- aluminum bismuth antimonide Al2BiSb [I-42d, no. 122]: r2SCAN band edge's slope at 300 K (valence edge at a fixed lattice) 0.18 meV/K, band edge's zero point shift (valence edge at a fixed lattice) 21 meV, band edge's shift at 300 K (valence edge at a fixed lattice) 61 meV
- tungsten molybdenum selenide WMo3Se8 [P-6m2, no. 187]: r2SCAN band edge's slope at 300 K (valence edge at a fixed lattice) 0.01 meV/K, band edge's zero point shift (valence edge at a fixed lattice) 4 meV, band edge's shift at 300 K (valence edge at a fixed lattice) 6 meV
- alpha-HgS: r2SCAN band edge's slope at 300 K (conduction edge at a fixed lattice) -0.60 meV/K, band edge's zero point shift (conduction edge at a fixed lattice) -66 meV, band edge's shift at 300 K (conduction edge at a fixed lattice) -210 meV
- IrSiS [P2_1/c, no. 14]: r2SCAN band edge's slope at 300 K (valence edge at a fixed lattice) 0.15 meV/K, band edge's zero point shift (valence edge at a fixed lattice) 40 meV, band edge's shift at 300 K (valence edge at a fixed lattice) 65 meV
- HgCd3S4 [P-43m]: r2SCAN band edge's slope at 300 K (valence edge at a fixed lattice) 0.11 meV/K, band edge's zero point shift (valence edge at a fixed lattice) 44 meV, band edge's shift at 300 K (valence edge at a fixed lattice) 64 meV
- magnesium cadmium telluride MgCdTe2 [Pmn2_1, no. 31]: r2SCAN band edge's slope at 300 K (valence edge at a fixed lattice) 0.26 meV/K, band edge's zero point shift (valence edge at a fixed lattice) 34 meV, band edge's shift at 300 K (valence edge at a fixed lattice) 97 meV
- barium nickel oxide BaNiO2 [Cmcm, no. 63]: r2SCAN band edge's slope at 300 K (valence edge at a fixed lattice) 0.37 meV/K, band edge's zero point shift (valence edge at a fixed lattice) 122 meV, band edge's shift at 300 K (valence edge at a fixed lattice) 204 meV
- barium tantalum oxide Ba5Ta4O15 [P-3m1, no. 164]: r2SCAN band edge's slope at 300 K (conduction edge at a fixed lattice) -0.20 meV/K, band edge's zero point shift (conduction edge at a fixed lattice) -217 meV, band edge's shift at 300 K (conduction edge at a fixed lattice) -246 meV